{"formula": "Al3PAs2", "sg": "Imm2", "xc": "GFN1-xTB (tight binding)", "elastic Debye temperature θ_D [K]": 367.1}
{"formula": "ScB5N6", "sg": "R32", "case": "under an applied pressure of 1.5 GPa", "xc": "DFT-HSE06", "calculated E_g [eV]": 3.7}